{"formula": "O interstitial near the amorphous HfO2/amorphous SiO2 interface", "case": "d = 1.3 Å into a-HfO2 (interface 1), coordination 3 Hf for charge +1 and 1 Hf + 1 Si for charge -2", "xc": "r²SCAN", "remark": "one site in one model; shallow levels aren't counted; includes a wider rearrangement of the stack; the defect moves or rebonds away from this site; its depth differs with its charge", "preferred charge state for a Fermi level at the valence band top of amorphous HfO2 [e]": 0.00, "equilibrium defect charge in the n-type limit, E_F = E_C of amorphous HfO2 [e]": -2}